First-principles data

[DFT-PBEsol] InNi6Sn (space group P4/mmm), neutral point defect V_In, 32 atoms per supercell, pure elements as reference: defect formation enthalpy ΔH_f = 3.09 eV
[HSEsol+SOC] MgTaRh2 (space group P4/mmm), (110) surface, 4.3 Å film: calculated E_gap = 0.00 eV